First-principles data

When Pd₅Cu₂ in No. 12 (+5.4% [100]/[010] shear strain) is calculated with MEAM (force field), the energy relative to the unstrained cell is 10.31 meV/atom and the shear stress is 4.494 GPa.